At the DFT (LDA) level, Br2IRb [R-3m, no. 166] shows a hole mass (harmonic mean over directions) of 1.557 m_e. At the r2SCAN+D3(BJ) level, C6H2B2Cl2Se4 [P-1, no. 2] (pressure: 2 GPa) (remark: doubtful) shows a hole mass (harmonic mean over directions) of 1.970 m_e. According to SOGGA11, O3W [P-42_1m, no. 113] ([001] axis strained by -2.4%, remaining dimensions unchanged) (remark: doubtful) has a hole mass (harmonic mean over directions) of 1.782 m_e. At the AM05 level, Br2Cl2CsLu [R3m, no. 160] (pressure: 1 GPa) (remark: doubtful) shows a hole mass (harmonic mean over directions) of 2.159 m_e.